| Compound | Space group | Theory | Remark | Ring oscillator stage delay [ps] | Ring oscillator energy per stage per cycle [fJ] |
|---|---|---|---|---|---|
| PbSe3 | P2_1/m, No. 11 | DEVSIM and ngspice, from AMSET on HSE06's bands | with a gap too narrow to bar tunnelling | 4.3 | 2.56 |